perovskite RbUO3, Na incorporated on the Rb sublattice (Na_Rb), 1 in 8
functional: DFT (PBEsol)
substitution energy: 0.5 eV